Ta2RuAl (Immm), on the lattice of Mo2RuAl / PBEsol / density of states within about 0.2 eV of the Fermi level 0.624 states/eV per atom / mean Fermi velocity 4.194 10⁵ m/s / Drude plasma energy (mean over directions) 5.039 eV / resistivity times mean free path, ρλ (mean over directions) 9.954 10⁻¹⁶ Ω m²
Ti4AlO2S (P-6m2) / LDA / density of states within about 0.2 eV of the Fermi level 0.709 states/eV per atom
Hf2Ru6C (Fm-3m) / vdW-DF-cx / density of states within about 0.2 eV of the Fermi level 0.984 states/eV per atom
HfAu2 (I4/mmm) / rev-vdW-DF2 / density of states within about 0.2 eV of the Fermi level 0.500 states/eV per atom / mean Fermi velocity 3.192 10⁵ m/s
Ta3Nb3Ir2 (R32) / HSE06 / density of states within about 0.2 eV of the Fermi level 0.318 states/eV per atom
VFe3 (Pm-3m), +1% uniaxial strain along [111], other dimensions held / r²SCAN (remark: doubtful) / density of states within about 0.2 eV of the Fermi level 0.877 states/eV per atom / mean Fermi velocity 2.281 10⁵ m/s / spin polarisation near the Fermi level -93.11 % / largest spin moment on one atom 2.424 μB / energy relative to the unstrained cell -1.070 meV/atom / uniaxial stress, positive in tension -1.742 GPa
Mg3Ca (Pm-3m) / r²SCAN / density of states within about 0.2 eV of the Fermi level 0.578 states/eV per atom
CaPt2Ge2 (I4/mmm) / LDA / density of states within about 0.2 eV of the Fermi level 0.501 states/eV per atom
BaNi3 (R-3m), +2% uniaxial strain along [0001], other dimensions held / PBEsol / density of states within about 0.2 eV of the Fermi level 0.957 states/eV per atom / mean Fermi velocity 2.692 10⁵ m/s / energy relative to the unstrained cell 2.970 meV/atom / uniaxial stress, positive in tension 2.498 GPa
D03 Cu3Al, -0.75% uniaxial strain along [111] / HSE06 / density of states within about 0.2 eV of the Fermi level 0.220 states/eV per atom / mean Fermi velocity 14.38 10⁵ m/s / energy relative to the unstrained cell 0.289 meV/atom / uniaxial stress, positive in tension -1.400 GPa
Ti2NbCu (Fm-3m) / WC+SOC / density of states within about 0.2 eV of the Fermi level 0.945 states/eV per atom / mean Fermi velocity 2.630 10⁵ m/s
rock-salt TiC, +0.5% uniaxial strain along [110] / LDA / density of states within about 0.2 eV of the Fermi level 0.148 states/eV per atom / energy relative to the unstrained cell 0.338 meV/atom / uniaxial stress, positive in tension 2.256 GPa
VPt (P4/mmm), +1% biaxial strain in the (001) plane / LDA / density of states within about 0.2 eV of the Fermi level 0.770 states/eV per atom / mean Fermi velocity 4.161 10⁵ m/s
Sc4SiGeS2 (I-4m2), on the lattice of Y4SiGeS2 / r²SCAN+SOC / density of states within about 0.2 eV of the Fermi level 0.122 states/eV per atom
TaWCN (P-6m2) / PBEsol+SOC / density of states within about 0.2 eV of the Fermi level 0.184 states/eV per atom
AuSn2In (P4/mmm) / HSE06 / density of states within about 0.2 eV of the Fermi level 0.367 states/eV per atom
MnFe2Pt3 (P2/m) / LDA (remark: not the ground state) / density of states within about 0.2 eV of the Fermi level 0.821 states/eV per atom / spin polarisation near the Fermi level -9.89 % / largest spin moment on one atom 3.413 μB
HfNi2As2 (P-3m1) / r²SCAN+rVV10 / density of states within about 0.2 eV of the Fermi level 0.539 states/eV per atom
BaCaSiBi (Pmmm) / HSE06 / density of states within about 0.2 eV of the Fermi level 0.396 states/eV per atom / mean Fermi velocity 8.728 10⁵ m/s
InMnP (P4/nmm) / SOGGA / density of states within about 0.2 eV of the Fermi level 0.860 states/eV per atom
SnSeTe (P63mc) / optB88-vdW / density of states within about 0.2 eV of the Fermi level 0.329 states/eV per atom
Ag4Al (Cmmm) / PBEsol / density of states within about 0.2 eV of the Fermi level 0.296 states/eV per atom / shear modulus (Hill average) 20.64 GPa / Young's modulus (Hill average) 57.79 GPa / Drude plasma energy (mean over directions) 7.488 eV / resistivity times mean free path, ρλ (mean over directions) 10.33 10⁻¹⁶ Ω m² / Poisson's ratio (Hill average) 0.400
ZrRuRhZn (Pmmm) / HISS / density of states within about 0.2 eV of the Fermi level 0.324 states/eV per atom / mean Fermi velocity 6.247 10⁵ m/s
2H-NbSe2, +4.5% biaxial strain in the (0001) plane / r²SCAN+rVV10 / density of states within about 0.2 eV of the Fermi level 1.078 states/eV per atom / energy relative to the unstrained cell 50.53 meV/atom / mean in-plane stress, positive in tension 7.390 GPa